Calculated properties

Within r2SCAN, Li$_{3}$Cu$_{2}$As$_{2}$ (R$\bar{3}$m) is found to have a formation energy from the elements of -0.49 eV atom⁻¹.
Within r2SCAN+U, CsMnVO$_{4}$ (I$\bar{4}$) is found to have a ρ$_{calc}$ of 3.48 g/cm^3.